| formula | symmetry | method | result |
|---|---|---|---|
| V₆MnRu | Amm2 | r²SCAN | states at the Fermi level per eV per atom of its element (V 3d) 0.75; states at the Fermi level per eV per atom of its element (Mn 3d) 0.54; states at the Fermi level per eV per atom of its element (Ru 4d) 0.24 |
| La₂O(CN₂)₂ | C2/c | r²SCAN | distance to the next valence band 0.00 eV |
| C7H7NO5S | P-1 | HSE06 | calculated band gap 3.76 eV |
| ScPt₆Sn | P4/mmm | r²SCAN | interband ε2 (3 eV) 17; interband ε2 (5 eV) 9.0 |
| ZnMn₃O₇ | R-3 | r²SCAN+U+rVV10 | electron effective mass 1.70 electron masses |
| YNi₄In₆ | I-42m | r²SCAN | unscreened plasma energy of free electrons 2.42 eV; least unscreened plasma energy over polarisations 2.26 eV; lowest plasmon 12.22 eV; sunlight absorbed by an opaque piece 44 %; daylight through a 10 nm film 15 %; width of hyperbolic range 0.00 eV |
| FrMnP | P4/nmm | r²SCAN+rVV10 | field gradient Vzz (Fr) 6.15 ×10²¹ V/m²; field gradient's asymmetry (Fr) 0.00; field gradient Vzz (Mn) 3.20 ×10²¹ V/m²; field gradient's asymmetry (Mn) 0.00; quadrupole coupling size (Mn) 25.5 MHz; highest NQR line (Mn) 7.66 MHz |
| TcI₄ | P2/c | r²SCAN+rVV10 shifted to the HSE06 gap | refractive index at long wavelengths 2.90; electronic permittivity 8.41; refractive index at 589 nm 3.39; birefringence at long wavelengths 0.138; birefringence at 589 nm 0.943; onset of direct absorption at 1 per μm 1.50 eV |